Simulation summary

Within HSE06, S2SnSr in Cm is found to have a shortest nearest-neighbor distance of 2.621 Å.

Sb substituting for S (site 2 of 2) in SeS in P212121 (1 in 16) was studied in r2SCAN+D3(BJ), where its substitutional energy equals 0.44 eV.

Within r2SCAN+D3(BJ), NbS7SeSn3 in P3m1 is found to have an electronic DOS in a window of about ±0.4 eV centered on the Fermi energy of 0.194 states/eV per atom.

Within MACE-MPA-0 (machine-learned potential), Ba2IP in R-3m is found to have a bulk modulus B0 of 19 GPa.

Within TASK, a neutral In antisite on the Al site (site 1 of 2) in Al3In3N8Y2 in P-4 (32-atom cell) is found to have a calculated largest spacing between adjacent energy levels near the Fermi level of 2.024 eV and a calculated occupied-unoccupied gap of 2.024 eV.

Within r²SCAN, an In-for-Ga substitution (next to 4 As) in Al3As2Ga3P4 in P-4m2 (1 in 12) is found to have a substitutional energy of 0.40 eV.

β-cristobalite O2Si in I-42d was studied in AM05 (remark: doubtful: it includes the strain energy of another functional's geometry), where its ΔHf equals -2.78 eV atom⁻¹. In the lab, O2Si (tridymite) shows a formation enthalpy of -217.1 kcal/mol.

Hf3NiC in Cmcm was studied in r²SCAN, where its lattice parameter a equals 3.282 Å, its unit cell dimension b equals 11.13 Å, its length of lattice vector c equals 8.775 Å, its density equals 12.56 g/cm3, its mean NN distance equals 2.348 Å and its mean bond length at the C site for 6-fold coordination equals 2.285 Å.

Within WC, Al3Zn (110) in P4/mmm (10.0 Å film) (remark: doubtful: it includes the strain energy of another functional's geometry) is found to have a surface energy of 0.98 J m⁻².

Within LDA, InGa7Te4S4 in P3m1 is found to have a calculated occupied-unoccupied gap of 0.000 eV.

Zr3Fe2Ir in P4/mmm was studied in SOGGA, where its total magnetic moment per atom equals 0.17 μ_B/atom.

A film, in (100) orientation, of Ni7Pd5 (about 12 Å thick ({10-12} on the underlying hexagonal axes), with Ge for the outermost Pd) was studied in PBEsol, where its mean NN distance equals 2.465 Å, its out-of-plane distance between the outermost atoms equals 10.14 Å and its nearest-neighbor distance between a substituted site and the rest of the film equals 2.382 Å.

Within HSE06, CaCs2Se4Zn2 in C2/m is found to have a ΔHf of -1.35 eV atom⁻¹.

CaRb2S3SeZn2 in Cm was studied in PBEsol, where its low-frequency dielectric constant equals 10.0.

Within PBEsol, Ba4Br4Ge (010) in C2/m (9.5 Å film) is found to have a calculated direct band gap of 0.507 eV.

A sheet of WMoS3Se in Pmc21 (1 layer) was studied in HISS+SOC (remark: doubtful), where its ionization energy equals 6.27 eV.

GaIn5Pt10 in P2/m was studied in GAM, where its calculated E_gap equals 0.00 eV.

Al2Pd5 (001) in C2/c (3.6 Å film) was studied in AM05 (remark: doubtful: it includes the strain energy of another functional's geometry), where its surface energy equals 1.86 J m⁻².

Within optB86b-vdW, a Pd-for-Cu substitution (site 3 of 3) in Cu3TiZn4 in P4/mmm (1 in 12) (remark: doubtful: it includes the strain energy of another functional's geometry) is found to have a substitutional energy of -0.56 eV.

Within r²SCAN, a neutral missing Zr atom (site 1 of 3) in C5HfWZr3 in R3m (30-atom cell, from the pure elements) is found to have a defect formation energy of 9.34 eV.

N2TeZr2 (11-20) in P63/mmc (7.3 Å film) was studied in HSE06 (remark: doubtful: it includes the strain energy of another functional's geometry), where its surface energy equals 1.00 J m⁻².

Within r²SCAN, a Be-for-Cu substitution in chalcopyrite-type CuN2P (1 in 8) is found to have a substitutional energy of 0.85 eV.

Within r²SCAN, Hf2Zr4Si3 in Amm2 is found to have a mean bond length at the Zr site for 11-fold coordination of 3.055 Å.

Within HSE06, rocksalt CdS is found to have an optical absorption threshold at 10 per micron of 3.450 eV, a reflectivity at 589 nm of 23.42 %, a refractive index at a wavelength of 589 nm of 2.876, an extinction coefficient k at 589 nm of 0.000, a refractive index at a wavelength of 193 nm of 1.638 and an extinction coefficient k at 193 nm of 1.872. In experiments on CdS (P63mc), the refractive index is 2.6 (at 530 nm).